Computed values

formula & symmetry & system & functional & remark & result \\
\hline
HfZrO4 & Pc & Sr on Hf's site next to W on Hf's site, polar orthorhombic phase, Hf and Zr in alternate (001) planes, charge -2, spin 1, about C1 symmetry, nucleus: O with 2 Zr at 2.08 to 2.35 Å, 1 W at 2.12 Å and 1 Hf at 2.21 Å, 2.12 Å from the atom with the most spin & DD-PBE0 on HSE06 geometries & - & ¹⁷O Fermi contact term 0.71 MHz; ¹⁷O dipolar hyperfine coupling T (A∥ = a_iso + 2T) 2.23 MHz; ¹⁷O NQCC -2.86 MHz; Voronoi spin population of the atom 0.047 electrons \\
m-HfO2 & - & (Mg_Hf–Nb_Hf) defect complex, charge 0, spin 1/2, about C1 symmetry, nucleus: O with 2 Hf at 2.00 to 2.01 Å and 1 Mg at 2.11 Å, 2.72 Å from the atom with the most spin & r2SCAN on HSE06 geometries & this charge is never the stable one; in a test radical the isotropic part was over 25% off the all-electron value & ¹⁷O Fermi contact term -11.1 MHz; ¹⁷O dipolar hyperfine coupling T (A∥ = a_iso + 2T) -10.8 MHz \\
MgO & - & Nb_Mg center, charge +2, spin 1/2, about D4h symmetry, nucleus: O with 1 Nb at 2.09 Å and 5 Mg at 2.15 to 2.17 Å, 2.09 Å from the atom with the most spin, mean of 4 alike & DD-PBE0 on HSE06 geometries & - & ¹⁷O Fermi contact term -2.08 MHz; ¹⁷O dipolar hyperfine coupling T (A∥ = a_iso + 2T) -7.71 MHz; ¹⁷O NQCC 1.29 MHz; Voronoi spin population of the atom 0.055 electrons \\
monoclinic ZrO2 & - & (Nb_Zr–V_O) defect complex, charge -2, spin 1/2, on the O site with 4 Zr at a mean 2.21 Å, about C1 symmetry, nucleus: O with 3 Zr at 2.04 to 2.17 Å, 3.55 Å from the atom with the most spin & PBEsol on HSE06 geometries & - & ¹⁷O Fermi contact term -6.38 MHz; ¹⁷O dipolar hyperfine coupling T (A∥ = a_iso + 2T) -3.17 MHz; Voronoi spin population of the atom 0.031 electrons \\
alpha-Al2O3 & - & (Hf_Al–O_i) defect complex, charge +2, spin 1/2, about C1 symmetry, nucleus: O with 1 O at 1.35 Å, 1 Al at 1.78 Å and 1 Hf at 2.45 Å, part of the defect and with the most spin & PBEsol on HSE06 geometries & - & ¹⁷O Fermi contact term -21.8 MHz; ¹⁷O dipolar hyperfine coupling T (A∥ = a_iso + 2T) -75.4 MHz; Voronoi spin population of the atom 0.410 electrons \\
alpha-quartz GeO2 & P3121 & (F_O–V_Ge) defect complex, charge 0, spin 1/2, about C1 symmetry, nucleus: O with 1 O at 1.45 Å and 1 Ge at 1.81 Å, part of the defect, 2.86 Å from the atom with the most spin & DD-PBE0 on HSE06 geometries & - & ¹⁷O Fermi contact term -6.10 MHz; ¹⁷O dipolar hyperfine coupling T (A∥ = a_iso + 2T) -2.14 MHz; ¹⁷O NQCC -18.6 MHz; Voronoi spin population of the atom 0.011 electrons \\
beta-Ga2O3 & - & Fe_Ga center, charge -1, spin 2, on the Ga site with 6 O at a mean 2.00 Å, about Cs symmetry, nucleus: O with 3 Ga at 1.84 to 2.04 Å and 1 Fe at 2.10 Å, 2.1 Å from the atom with the most spin, mean of 3 alike & DD-PBE0 on HSE06 geometries & - & ¹⁷O Fermi contact term -9.25 MHz; ¹⁷O dipolar hyperfine coupling T (A∥ = a_iso + 2T) -1.77 MHz; Voronoi spin population of the atom 0.037 electrons \\